TiV3Te8 [No. 166], spins 120° order by r2SCAN+D3(BJ) => electronic DOS in a window of about ±0.4 eV centered on the Fermi energy 0.600 states/eV per atom, largest single-site spin moment (m_max) 1.517 μB, energy with respect to the calculation started from parallel spins 59.48 meV per V atom
MoPt3NiSi7 [No. 25] by MS2 => electronic DOS in a window of about ±0.4 eV centered on the Fermi energy 0.487 states/eV per atom
NiFeSb2O8 [No. 65] by DFT (LDA) => electronic DOS in a window of about ±0.4 eV centered on the Fermi energy 0.414 states/eV per atom, spin polarization around the Fermi energy -32.74 %, largest single-site spin moment (m_max) 1.906 μB
Y4FeNi3 [I4/mmm] by DFT-PBEsol => electronic DOS in a window of about ±0.4 eV centered on the Fermi energy 0.786 states/eV per atom, GH 39.31 GPa, modulus of elasticity (Hill average) 103.7 GPa, second-order elastic constant C11 145.8 GPa, second-order elastic constant C12 74.22 GPa, second-order elastic constant C13 65.68 GPa
Ti4GeN2 [No. 63], +1.5% uniaxial strain along [100] by DFT-r2SCAN => electronic DOS in a window of about ±0.4 eV centered on the Fermi energy 0.466 states/eV per atom, E_strained − E_unstrained 1.991 meV atom⁻¹, longitudinal stress in uniaxial tension (+) or compression (−) 3.462 GPa
Cr4AlN3 [P63/mmc] by BLYP => electronic DOS in a window of about ±0.4 eV centered on the Fermi energy 0.718 states/eV per atom, spin polarization around the Fermi energy 51.99 %, largest single-site spin moment (m_max) 2.469 μB
AlGa3Sn4S4 [Pm] by OFR2 (remark: doubtful: the cell's symmetry or starting geometry may have kept it from a lower structure) => electronic DOS in a window of about ±0.4 eV centered on the Fermi energy 0.346 states/eV per atom
Ni3Pd3Sn2 [No. 11], +1.5% shear strain between [001] and [010] by DFT-PBEsol => electronic DOS in a window of about ±0.4 eV centered on the Fermi energy 0.687 states/eV per atom, E_strained − E_unstrained 0.641 meV atom⁻¹, shear component of the stress tensor 0.954 GPa
Ti2MnF9 [No. 164] by TM => electronic DOS in a window of about ±0.4 eV centered on the Fermi energy 0.395 states/eV per atom, spin polarization around the Fermi energy 77.40 %, largest single-site spin moment (m_max) 4.537 μB
HfTi2Te6 [P-31m], P-31m order with 67% unlike pairs by r2SCAN+D3(BJ) => electronic DOS in a window of about ±0.4 eV centered on the Fermi energy 0.426 states/eV per atom
NbWCu2Al4 [C222], P-4m2 order by DFT-PBEsol => electronic DOS in a window of about ±0.4 eV centered on the Fermi energy 0.613 states/eV per atom, ΔE vs. C2 order 6.617 meV atom⁻¹
Li7Mg5Ni4Ag2 [Cm], +0.5% biaxial strain in the (001) plane by DFT-r2SCAN => electronic DOS in a window of about ±0.4 eV centered on the Fermi energy 0.396 states/eV per atom, E_strained − E_unstrained 0.246 meV atom⁻¹, average in-plane stress (tensile positive) 0.524 GPa
TaNb6Co6 [No. 166] by mBEEF => electronic DOS in a window of about ±0.4 eV centered on the Fermi energy 0.975 states/eV per atom
Pt5Cu2Al7 [No. 65] by BLYP => electronic DOS in a window of about ±0.4 eV centered on the Fermi energy 0.246 states/eV per atom
Pd5Bi [No. 67] by r2SCAN-L => electronic DOS in a window of about ±0.4 eV centered on the Fermi energy 0.761 states/eV per atom
GaAs5 [No. 9], at 6 GPa by HSE06+D3(BJ) => electronic DOS in a window of about ±0.4 eV centered on the Fermi energy 0.256 states/eV per atom